Calculated properties

Crystal, Space group, System, Method, Remark, Result
Si, "P222₁, orthorhombic", "neutral lattice vacancy (VSi) (site 3 of 7), 72-atom cell, from the pure elements", HSE06 hybrid DFT, -, E_f 4.1 eV
LuSc₅Ru₄Al₂, "I4/mmm, tetragonal", -, GGA-PBEsol, -, mean atomic volume 17 Å^3/atom
Sc₅CoGa₄, "P4/mmm, tetragonal", -, HSE06 hybrid DFT, -, net magnetic moment μ 0.1 μ_B/atom
ordered Ge₃.₅Si₁.₅C₂, "Cm, monoclinic", "neutral C monovacancy (VC) (site 3 of 4), 42-atom cell", HSE06 hybrid DFT, -, DOS near EF (about ±0.4 eV) 0.198 states/eV per atom
MgGeAsP, "I2₁2₁2₁, orthorhombic", -, HSE06 hybrid DFT, -, mean atomic volume 23 Å^3/atom
ordered In₀.₂₅Ga₀.₇₅P₀.₈₇₅As₀.₁₂₅, "Cm, monoclinic", "neutral P-on-Ga antisite defect (PGa) (site 4 of 4), 32-atom cell", r2SCAN meta-GGA, doubtful, net magnetic moment of the simulation cell (spin only) 0.223 μB; largest local magnetic moment (spin contribution) 0.029 μB
LaPdZnGa₂(100) slab, "I4̄m2, tetragonal", 4.3 Å film, r2SCAN+SOC, -, DOS near EF (about ±0.2 eV) 0.746 states/eV per atom
Sr₅Au₂Ga, "Fmmm, orthorhombic", "Hg-on-Ga substitution (HgGa), 1 in 4", r2SCAN+SOC, -, DOS near EF (about ±0.4 eV) 0.731 states/eV per atom
ZrIn2Al, I4/mmm, -, r2SCAN+SOC, -, DOS near EF (about ±0.4 eV) 0.323 states/eV per atom
Nb₄VMn₅, "P4/mmm, tetragonal", -, PET-OMat-S (machine-learned potential), -, lowest zone-center optical phonon frequency (negative if imaginary) 59.18 cm^-1
La₂Ir₂Ni(100) slab, "Immm, orthorhombic", 8.5 Å film, HSE06 hybrid DFT, -, DOS near EF (about ±0.2 eV) 0.484 states/eV per atom
LaNiPt3Ga6, P-6m2, -, HSE06 hybrid DFT, -, calculated bandgap energy 0.0 eV
Mg₃Cd₂HgS₆, "Cm, monoclinic", "neutral Mg monovacancy (VMg) (site 1 of 3), 36-atom cell, from the pure elements", HSE06 hybrid DFT, doubtful: it includes the strain energy of another functional's geometry, E_f 6.9 eV
SrMgAu₂Ge₂, "C2/m, monoclinic", "In-on-Au substitution (InAu), 1 in 8", r2SCAN+rVV10+SOC, -, DOS near EF (about ±0.4 eV) 0.370 states/eV per atom
RbK2I3, P-3m1, "(11-20) surface, 12.6 Å film", HSE06 hybrid DFT, -, calculated direct band gap 4.346 eV
Ag₂CoAlF₇ weberite, -, -, r2SCAN meta-GGA, -, largest local magnetic moment (spin contribution) 2.697 μB
T′-La₂CuO₄, "I4/mmm, tetragonal", -, DFT-LDA, -, DOS near EF (about ±0.4 eV) 0.331 states/eV per atom
Au₄Ag₃Sn₂(001) slab, "C2/m, monoclinic", 17.1 Å film, r2SCAN meta-GGA, -, mean nearest-neighbour (NN) spacing 2.825 angstrom; z_max − z_min of the slab's atomic positions 15.73 angstrom; shortest interatomic distance 2.801 angstrom
AgAuCuSn, "P3m1, trigonal", -, GGA-PBEsol, -, a 4.178 angstrom; unit cell dimension c 5.071 angstrom; ρ 10.55 g/cm³; mean nearest-neighbour (NN) spacing 2.574 angstrom; shortest interatomic distance 2.514 angstrom
La₂Pd₃AuAs₄, "P4̄m2, tetragonal", "neutral O interstitial (Oᵢ), 30-atom cell", AM05, -, DOS near EF (about ±0.4 eV) 0.343 states/eV per atom
CsK₂CoO₂, "I4/mmm, tetragonal", "neutral Cs interstitial (Csᵢ), 30-atom cell", GGA-PBEsol, -, net magnetic moment of the simulation cell (spin only) 9 μB; largest local magnetic moment (spin contribution) 1.589 μB
HfGe₅N₈, "R3̄m, rhombohedral", "neutral H interstitial (Hᵢ), 28-atom cell", r2SCAN+SOC, -, calculated width of the largest electronic gap close to EF 1.364 eV; calculated energy gap between occupied and unoccupied states 0.000 eV
Ru₂Co₃Cu₅, "P6̄m2, hexagonal", "Ag-on-Cu substitution (AgCu) (site 1 of 3), 20% Ag", TM, -, DOS near EF (about ±0.4 eV) 0.743 states/eV per atom; spin polarization ratio near the Fermi energy -11.25 %; net magnetic moment of the simulation cell (spin only) 4.272 μB; largest local magnetic moment (spin contribution) 1.536 μB
ZrNb₃C₃, "R3m, rhombohedral", "Ti-on-Zr substitution (TiZr), 1 in 4", vdW-DF-C09, -, DOS near EF (about ±0.4 eV) 0.565 states/eV per atom